Calculated properties

Mg2S4SeSn3 (No. 44) | rev-vdW-DF2 (remark: doubtful: it includes the strain energy of another functional's geometry) | enthalpy of formation -0.83 eV atom⁻¹
CGeSn2 (No. 160) | PBE+D3 | enthalpy of formation 0.38 eV atom⁻¹
ordered Ga0.5Al0.5N (No. 156), P3m1 order with 12% unlike pairs | PET-OMAD-S (machine-learned potential) | enthalpy of formation -1.05 eV atom⁻¹
CHf2N (No. 74) | LDA (remark: doubtful: it includes the strain energy of another functional's geometry) | enthalpy of formation -1.81 eV atom⁻¹
CaO6PbTa2 (No. 121) | r2SCAN (remark: doubtful: it includes the strain energy of another functional's geometry) | enthalpy of formation -2.65 eV atom⁻¹
AlInN3Y (No. 12) | PET-OMAD-S (machine-learned potential) | enthalpy of formation -0.83 eV atom⁻¹
FeTaO4 (Cmm2) | LAK (remark: not the ground state; doubtful: it includes the strain energy of another functional's geometry) | enthalpy of formation -2.64 eV atom⁻¹
Nb3WO8 (Cmmm) | WC (remark: doubtful: it includes the strain energy of another functional's geometry) | enthalpy of formation -2.41 eV atom⁻¹
S2Se2SnTi (No. 156) | r2SCAN (remark: doubtful: it includes the strain energy of another functional's geometry) | enthalpy of formation -0.91 eV atom⁻¹
O2P2WZr (No. 8) | r2SCAN (remark: doubtful: it includes the strain energy of another functional's geometry) | enthalpy of formation -1.40 eV atom⁻¹
ordered ReSe0.75Te1.25 (No. 156) | PET-OMat-S (machine-learned potential) (remark: doubtful: it includes the strain energy of another functional's geometry) | enthalpy of formation 0.08 eV atom⁻¹
tau-AlMn (No. 123) | PBEsol | enthalpy of formation -0.24 eV atom⁻¹ [experiment: AlMn (phase not stated): formation enthalpy -43.4 kJ/mol]
Al2Ni (No. 139) | r2SCAN (remark: doubtful: it includes the strain energy of another functional's geometry) | enthalpy of formation -0.41 eV atom⁻¹
AlC2Nb3 (No. 194) | PBE | enthalpy of formation -0.63 eV atom⁻¹
L10 CoPt (No. 123), spins ferromagnetic | PBE | enthalpy of formation -0.09 eV atom⁻¹
As2Ge2Te5 (No. 156), P3m1 order with 14% unlike pairs | LDA (remark: doubtful: it includes the strain energy of another functional's geometry) | enthalpy of formation -0.03 eV atom⁻¹
HfKLaO6Pb (No. 216) | PBE (remark: doubtful: it includes the strain energy of another functional's geometry) | enthalpy of formation -2.27 eV atom⁻¹
GeBiSbS4 (R3m) | r2SCAN (remark: doubtful: it includes the strain energy of another functional's geometry) | enthalpy of formation -0.23 eV atom⁻¹
ordered PdGe0.5Si0.5 (No. 4) | PBE | enthalpy of formation -0.37 eV atom⁻¹
CoGe2K6O8 (No. 2) | PBE+U | enthalpy of formation -1.95 eV atom⁻¹
RbKH2 (P4/mmm) | r2SCAN | enthalpy of formation -0.27 eV atom⁻¹
NNb (No. 109) | PBE | enthalpy of formation -1.14 eV atom⁻¹ [experiment: NNb (phase not stated): formation enthalpy -237.7 kJ/mol (298 K)]
AuIn2Sn2 (No. 107) | TPSS | enthalpy of formation -0.07 eV atom⁻¹
HfN3TiV (No. 156) | PW91 | enthalpy of formation -1.50 eV atom⁻¹